Crystal	Symmetry	Method	Remark	Result
monoclinic Sr₃Mn₄Hg₂P₆	C2/m, #12	r²SCAN+rVV10	-	largest local moment 3.78 μB; μ_0M_s 0.00 T; energy change from FM to the most stable non-FM ordering -368 meV per magnetic atom
SrFe2P2	I4/mmm	r²SCAN+rVV10	-	largest local moment 2.37 μB; μ_0M_s 0.00 T; absolute value of the spin polarization at EF 0.0 %; energy change from FM to the most stable non-FM ordering -147 meV per magnetic atom
Nb3V2Ga3H	P63/mcm	r²SCAN	-	largest local moment 1.24 μB; μ_0M_s 0.00 T; absolute value of the spin polarization at EF 0.0 %; energy change from FM to the most stable non-FM ordering -66.6 meV per magnetic atom
orthorhombic Er₇Ni₂Te₂	Imm2, #44	r²SCAN	4f moments left out	largest local moment 0.03 μB; μ_0M_s 0.02 T; absolute value of the spin polarization at EF 8 %
hexagonal CoMoN₂	P6̄m2, #187	r²SCAN	-	largest local moment 2.33 μB; μ_0M_s 0.00 T; absolute value of the spin polarization at EF 0.0 %
rhombohedral Zr₂V₃Os	R3̄m, #166	r²SCAN	the magnetic order is undecided	largest local moment 0.35 μB; μ_0M_s 0.01 T; absolute value of the spin polarization at EF 4 %; energy change from FM to the most stable non-FM ordering -1 meV per magnetic atom
hexagonal BeNiN	P6̄m2, #187	r²SCAN	-	largest local moment 0.78 μB; μ_0M_s 0.41 T; absolute value of the spin polarization at EF 76 %; energy change from FM to the most stable non-FM ordering 9 meV per magnetic atom
hexagonal NbSeS	P6₃mc, #186	r²SCAN+rVV10	the magnetic order is undecided	largest local moment 0.45 μB; μ_0M_s 0.15 T; absolute value of the spin polarization at EF 69 %; energy change from FM to the most stable non-FM ordering 0.0 meV per magnetic atom
ScTiN	R-3m	GGA-PBEsol	the magnetic order is undecided	largest local moment 0.08 μB; μ_0M_s 0.05 T; absolute value of the spin polarization at EF 8 %; energy change from FM to the most stable non-FM ordering 2 meV per magnetic atom
cubic LiHo₂In	Fm3̄m, #225	r²SCAN	4f moments left out	largest local moment 0.06 μB; μ_0M_s 0.03 T; absolute value of the spin polarization at EF 9 %
tetragonal CsLiMnS₂	I4̄m2, #119	r²SCAN	-	largest local moment 4.10 μB; μ_0M_s 0.00 T; energy change from FM to the most stable non-FM ordering -128 meV per magnetic atom
rhombohedral V₂In₇C	R3̄m, #166	r²SCAN	the magnetic order is undecided	largest local moment 0.28 μB; μ_0M_s 0.00 T; absolute value of the spin polarization at EF 0.0 %; energy change from FM to the most stable non-FM ordering -1 meV per magnetic atom
orthorhombic K₂MnTe₂	Ibam, #72	r²SCAN+rVV10	-	largest local moment 4.28 μB; μ_0M_s 0.00 T; energy change from FM to the most stable non-FM ordering -132 meV per magnetic atom
orthorhombic VNiB₃	Cmcm, #63	r²SCAN	the magnetic order is undecided	largest local moment 0.17 μB; μ_0M_s 0.00 T; absolute value of the spin polarization at EF 0.0 %; energy change from FM to the most stable non-FM ordering -1 meV per magnetic atom
orthorhombic ThMoB₄	Cmmm, #65	r²SCAN	the magnetic order is undecided	largest local moment 0.21 μB; μ_0M_s 0.06 T; absolute value of the spin polarization at EF 15 %; energy change from FM to the most stable non-FM ordering -1 meV per magnetic atom
CuPt3O4	Pmmm	r²SCAN	-	largest local moment 0.42 μB; μ_0M_s 0.09 T; absolute value of the spin polarization at EF 36 %; energy change from FM to the most stable non-FM ordering 5 meV per magnetic atom
trigonal MgMn₂As₂	P3̄m1, #164	r²SCAN+rVV10	-	largest local moment 3.97 μB; μ_0M_s 0.00 T; energy change from FM to the most stable non-FM ordering -355 meV per magnetic atom
MgMn2Sb2	P-3m1	r²SCAN+rVV10	-	largest local moment 4.17 μB; μ_0M_s 0.00 T; energy change from FM to the most stable non-FM ordering -243.6 meV per magnetic atom
tetragonal Ta₂VSi	I4̄2m, #121	r²SCAN	-	largest local moment 0.73 μB; μ_0M_s 0.00 T; absolute value of the spin polarization at EF 0.0 %; energy change from FM to the most stable non-FM ordering -26.2 meV per magnetic atom
rhombohedral ZrReH₆	R3m, #160	r²SCAN	the magnetic order is undecided	largest local moment 0.33 μB; μ_0M_s 0.16 T; absolute value of the spin polarization at EF 100 %
rhombohedral Mn₂Cu₄InSn	R3̄m, #166	r²SCAN	-	largest local moment 3.96 μB; μ_0M_s 0.80 T; absolute value of the spin polarization at EF 8 %; energy change from FM to the most stable non-FM ordering 54 meV per magnetic atom
rhombohedral NiHfS₂Br₂	R3̄m, #166	HSE06+D3	-	largest local moment 1.62 μB; μ_0M_s 0.17 T; energy change from FM to the most stable non-FM ordering 0.0 meV per magnetic atom
tetragonal ZrV₂H₄	I4₁/a, #88	r²SCAN	the magnetic order is undecided	largest local moment 0.26 μB; μ_0M_s 0.00 T; absolute value of the spin polarization at EF 0.0 %; energy change from FM to the most stable non-FM ordering 0.0 meV per magnetic atom
orthorhombic ScBe	Cmcm, #63	r²SCAN	-	largest local moment 0.17 μB; μ_0M_s 0.13 T; absolute value of the spin polarization at EF 36 %; energy change from FM to the most stable non-FM ordering 8.4 meV per magnetic atom
tetragonal Sc₂CoIn	P4/mmm, #123	r²SCAN	the magnetic order is undecided	largest local moment 1.58 μB; μ_0M_s 0.15 T; absolute value of the spin polarization at EF 9 %; energy change from FM to the most stable non-FM ordering 4 meV per magnetic atom
Ba2YbPt2	Immm	r²SCAN	the magnetic order is undecided	largest local moment 0.21 μB; μ_0M_s 0.00 T; absolute value of the spin polarization at EF 0.0 %; energy change from FM to the most stable non-FM ordering -1.9 meV per magnetic atom
tetragonal ThCo₂Si₂	I4/mmm, #139	r²SCAN+rVV10	-	largest local moment 0.81 μB; μ_0M_s 0.21 T; absolute value of the spin polarization at EF 13 %; energy change from FM to the most stable non-FM ordering 7 meV per magnetic atom
rhombohedral Ni₃HgGaS₂	R3̄m, #166	r²SCAN	the magnetic order is undecided	largest local moment 0.23 μB; μ_0M_s 0.00 T; absolute value of the spin polarization at EF 0.0 %; energy change from FM to the most stable non-FM ordering -4 meV per magnetic atom
Co8Al3B6	Cmmm	r²SCAN	-	largest local moment 0.81 μB; μ_0M_s 0.00 T; absolute value of the spin polarization at EF 0.0 %; energy change from FM to the most stable non-FM ordering -15 meV per magnetic atom
rhombohedral Na₅Sb₂	R3̄m, #166	r²SCAN	-	largest local moment 0.19 μB; μ_0M_s 0.04 T; absolute value of the spin polarization at EF 41 %; energy change from FM to the most stable non-FM ordering 3 meV per magnetic atom
hexagonal Ti₃Mo₂Ga₃H	P6₃/mcm, #193	GGA-PBE	-	largest local moment 0.08 μB; μ_0M_s 0.04 T; absolute value of the spin polarization at EF 6 %
tetragonal Li₄Ru	I4/mmm, #139	r²SCAN	-	largest local moment 1.03 μB; μ_0M_s 0.00 T; absolute value of the spin polarization at EF 0.0 %; energy change from FM to the most stable non-FM ordering -33 meV per magnetic atom